According to r2SCAN, an O atom (bonded to 2 In, 1 Ga and 1 Zn; 3.79 Å from the defect) at an O vacancy (charge 0; the missing O was bonded to 2 Ga; nearest metals Ga at 1.7 Å, Ga at 1.7 Å, Zn at 2.7 Å, Ga at 2.9 Å and Zn at 3.1 Å) in a-In–Ga–Zn–O with cation ratio In:Ga:Zn = 1:4:1 (remark: not checked against measurements; a learned potential made the glass; with the core hole its sign may differ) has an initial-state O 1s binding energy relative to the average for oxygen in the defect-free film of 0.40 eV and an initial-state contribution to the O 1s binding energy shift, referenced to the same atom with no defect present of -0.13 eV.
According to r2SCAN, an O atom (bonded to 2 Ga and 2 Zn; 3.53 Å from the defect) at interstitial H (charge -1; as a hydroxyl; nearest metals Zn at 2.5 Å, Ga at 2.5 Å, Ga at 2.6 Å, Ga at 2.6 Å and Ga at 2.8 Å) in gallium zinc oxide (amorphous, 5 Ga per 1 Zn) (remark: not checked against measurements; a learned potential made the glass; metals trap two of the electrons; without the cell's charged background, about 0.2 eV higher per unit of positive charge; with the core hole its sign may differ) has an initial-state O 1s binding energy relative to the average for oxygen in the defect-free film of -0.34 eV and an initial-state contribution to the O 1s binding energy shift, referenced to the same atom with no defect present of -0.54 eV.
According to r2SCAN, an O atom (neighbours Zn at 1.93 Å (which has 4 O), Zn at 1.98 Å (4 O), Zn at 2.03 Å (4 O), In at 2.25 Å (5 O)) in indium zinc oxide (amorphous, 1 In per 3 Zn) (defect-free, melt-quenched sample 7) (remark: not checked against measurements; a learned potential made the glass) has an initial-state O 1s binding energy relative to the average for oxygen in the defect-free film of 0.51 eV.
At the r2SCAN level, an O atom (bonded to 3 Ga; 3.29 Å from the defect) at an O vacancy (charge +2; the missing O was bonded to 3 Ga; nearest metals Ga at 1.9 Å, Ga at 2.2 Å, Ga at 2.8 Å, Ga at 3.0 Å and Ga at 3.3 Å) in indium gallium oxide (amorphous, 1 In per 5 Ga) (remark: not checked against measurements; a learned potential made the glass; includes a lasting rearrangement of the glass; without the cell's charged background, about 0.2 eV higher per unit of positive charge; with the core hole its sign may differ) shows an initial-state O 1s binding energy relative to the average for oxygen in the defect-free film of 0.16 eV and an initial-state contribution to the O 1s binding energy shift, referenced to the same atom with no defect present of 0.14 eV.
At the r2SCAN level, an O atom (bonded to 1 In, 2 Ga and 1 Zn; 3.64 Å from the defect) at interstitial H (charge +1; as a hydroxyl; nearest metals Ga at 2.5 Å, In at 2.7 Å, In at 2.9 Å, Zn at 3.1 Å and Ga at 3.1 Å) in a-In–Ga–Zn–O with cation ratio In:Ga:Zn = 2:3:1 (remark: not checked against measurements; a learned potential made the glass; without the cell's charged background, about 0.2 eV higher per unit of positive charge; with the core hole its sign may differ) shows an initial-state O 1s binding energy relative to the average for oxygen in the defect-free film of 0.35 eV and an initial-state contribution to the O 1s binding energy shift, referenced to the same atom with no defect present of 0.34 eV.
According to r2SCAN, an O atom (bonded to 1 In, 1 Ga and 1 Zn; to 1 In, 1 Ga and 2 Zn without the defect; 3.34 Å from the defect) at an O vacancy with one H 2.2 Å away (charge -1; as H on metal; the missing O was bonded to 1 In, 1 Ga and 2 Zn; the metals nearest to the vacant site are Ga at 1.7 Å, Zn at 1.8 Å, Zn at 2.3 Å, In at 2.4 Å and Zn at 2.9 Å) in amorphous InGaZnO$_{4}$ generated with a cooling rate of 3 K/ps (remark: not checked against measurements; a learned potential made the glass; metals trap two of the electrons, and in HSE06 such forms are almost never as stable as charge +1; without the cell's charged background, about 0.2 eV higher per unit of positive charge; with the core hole its sign may differ) has an initial-state O 1s binding energy relative to the average for oxygen in the defect-free film of -0.19 eV and an initial-state contribution to the O 1s binding energy shift, referenced to the same atom with no defect present of -0.55 eV.
At the r2SCAN level, an O atom (bonded to 2 In and 2 Ga; 3.52 Å from the defect) at an O vacancy holding two H (charge +2; as one H on metal and a hydroxyl; the missing O was bonded to 3 Ga; nearest metals Ga at 2.0 Å, Ga at 2.1 Å, Ga at 2.3 Å, Ga at 2.8 Å and Ga at 3.1 Å) in indium gallium oxide (amorphous, 1 In per 2 Ga) (remark: not checked against measurements; a learned potential made the glass; without the cell's charged background, about 0.2 eV higher per unit of positive charge; with the core hole its sign may differ) shows an initial-state O 1s binding energy relative to the average for oxygen in the defect-free film of 0.29 eV and an initial-state contribution to the O 1s binding energy shift, referenced to the same atom with no defect present of 0.49 eV.
At the r2SCAN level, an O atom (of a hydroxyl; neighbours In at 2.14 Å (which has 5 O), In at 2.19 Å (5 O), In at 2.34 Å (5 O); H at 1.020 Å; 1.02 Å from the defect) at interstitial H (charge -1; as a hydroxyl; nearest metals Ga at 2.5 Å, In at 2.5 Å, In at 2.7 Å, In at 2.7 Å and In at 2.8 Å) in amorphous In-Ga oxide (In:Ga = 1:1) (remark: not checked against measurements; a learned potential made the glass; it may ionize in a larger cell; metals trap two of the electrons, and in HSE06 such forms are almost never as stable as charge +1; includes a lasting rearrangement of the glass; without the cell's charged background, about 0.2 eV higher per unit of positive charge; with the core hole its sign may differ) shows an initial-state O 1s binding energy relative to the average for oxygen in the defect-free film of 0.70 eV and an initial-state contribution to the O 1s binding energy shift, referenced to the same atom with no defect present of 1.15 eV.
According to r2SCAN, an O atom (bonded to 1 In and 3 Zn; 2.58 Å from the defect) at interstitial H (charge -1; as H on metal; nearest metals Zn at 1.7 Å, Zn at 1.8 Å, Zn at 1.9 Å, Zn at 2.4 Å and Ga at 3.1 Å) in amorphous In-Ga-Zn oxide (In:Ga:Zn = 1:3:6) (remark: not checked against measurements; a learned potential made the glass; usually not the lowest form at this charge; includes a lasting rearrangement of the glass; without the cell's charged background, about 0.2 eV higher per unit of positive charge; with the core hole its sign may differ) has an initial-state O 1s binding energy relative to the average for oxygen in the defect-free film of -0.54 eV and an initial-state contribution to the O 1s binding energy shift, referenced to the same atom with no defect present of -0.21 eV.
According to r2SCAN, an O atom (bonded to 1 In and 3 Zn; 3.78 Å from the defect) at an O vacancy holding one H (charge +1; as H on metal; the missing O was bonded to 2 In and 2 Zn; nearest metals Zn at 2.0 Å, Zn at 2.0 Å, In at 2.2 Å, In at 2.9 Å and Zn at 3.2 Å) in indium zinc oxide (amorphous, 1 In per 5 Zn) (remark: not checked against measurements; a learned potential made the glass; without the cell's charged background, about 0.2 eV higher per unit of positive charge; with the core hole its sign may differ) has an initial-state O 1s binding energy relative to the average for oxygen in the defect-free film of -0.19 eV and an initial-state contribution to the O 1s binding energy shift, referenced to the same atom with no defect present of -0.12 eV.
At the r2SCAN level, an O atom (bonded to 2 In, 1 Ga and 1 Zn; 3.51 Å from the defect) at interstitial H (charge +1; as a hydroxyl; nearest metals Zn at 2.5 Å, In at 2.7 Å, Zn at 2.7 Å, In at 2.8 Å and In at 3.5 Å) in a-In–Ga–Zn–O with cation ratio In:Ga:Zn = 2:1:2 (remark: not checked against measurements; a learned potential made the glass; includes a lasting rearrangement of the glass; without the cell's charged background, about 0.2 eV higher per unit of positive charge; with the core hole its sign may differ) shows an initial-state O 1s binding energy relative to the average for oxygen in the defect-free film of 0.23 eV and an initial-state contribution to the O 1s binding energy shift, referenced to the same atom with no defect present of 0.70 eV.
According to r2SCAN, an O atom (bonded to 3 In and 1 Zn; 3.51 Å from the defect) at an O vacancy (charge 0; the missing O was bonded to 3 In; nearest metals In at 1.7 Å, In at 2.1 Å, In at 3.4 Å, In at 3.6 Å and In at 3.8 Å) in indium zinc oxide (amorphous, 2 In per 1 Zn) (remark: not checked against measurements; a learned potential made the glass; it may ionize in a larger cell; with the core hole its sign may differ) has an initial-state O 1s binding energy relative to the average for oxygen in the defect-free film of -0.34 eV and an initial-state contribution to the O 1s binding energy shift, referenced to the same atom with no defect present of -0.09 eV.
According to r2SCAN, an O atom (bonded to 3 Ga; 2.81 Å from the defect) at an O vacancy holding two H (charge +2; as one H on metal and a hydroxyl; the missing O was bonded to 2 In and 2 Ga; nearest metals Ga at 1.8 Å, Ga at 1.9 Å, In at 2.7 Å, In at 3.2 Å and Ga at 3.5 Å) in amorphous In-Ga oxide (In:Ga = 2:1) (remark: not checked against measurements; a learned potential made the glass; includes a lasting rearrangement of the glass; without the cell's charged background, about 0.2 eV higher per unit of positive charge; with the core hole its sign may differ) has an initial-state O 1s binding energy relative to the average for oxygen in the defect-free film of 0.89 eV and an initial-state contribution to the O 1s binding energy shift, referenced to the same atom with no defect present of -0.01 eV.
According to r2SCAN, an O atom (bonded to 3 Ga; 3.90 Å from the defect) at interstitial H (charge -1; as a hydroxyl; nearest metals Ga at 2.4 Å, Ga at 2.4 Å, Ga at 2.7 Å, Zn at 2.8 Å and Ga at 3.1 Å) in amorphous Ga-Zn oxide (Ga:Zn = 2:1) (remark: not checked against measurements; a learned potential made the glass; metals trap two of the electrons; includes a lasting rearrangement of the glass; without the cell's charged background, about 0.2 eV higher per unit of positive charge; with the core hole its sign may differ) has an initial-state O 1s binding energy relative to the average for oxygen in the defect-free film of -0.09 eV and an initial-state contribution to the O 1s binding energy shift, referenced to the same atom with no defect present of 0.26 eV.
At the r2SCAN level, an O atom (bonded to 1 In and 3 Ga; to 1 In and 2 Ga without the defect; 3.23 Å from the defect) at an O vacancy holding two H (charge +2; as one H on metal and a hydroxyl; the missing O was bonded to 2 In and 2 Ga; nearest metals Ga at 1.7 Å, In at 2.3 Å, In at 2.4 Å, Ga at 2.6 Å and In at 3.5 Å) in a-In–Ga–Zn–O with cation ratio In:Ga:Zn = 3:2:1 (remark: not checked against measurements; a learned potential made the glass; without the cell's charged background, about 0.2 eV higher per unit of positive charge; with the core hole its sign may differ) shows an initial-state O 1s binding energy relative to the average for oxygen in the defect-free film of 0.93 eV and an initial-state contribution to the O 1s binding energy shift, referenced to the same atom with no defect present of 0.86 eV.
At the r2SCAN level, an O atom (bonded to 4 Zn; 2.87 Å from the defect) at an O vacancy (charge 0; the missing O was bonded to 4 Zn; nearest metals Zn at 1.6 Å, Zn at 1.7 Å, Zn at 1.7 Å, Zn at 2.0 Å and Zn at 3.1 Å) in gallium zinc oxide (amorphous, 1 Ga per 5 Zn) (remark: not checked against measurements; a learned potential made the glass; with the core hole its sign may differ) shows an initial-state O 1s binding energy relative to the average for oxygen in the defect-free film of 0.03 eV and an initial-state contribution to the O 1s binding energy shift, referenced to the same atom with no defect present of 0.00 eV.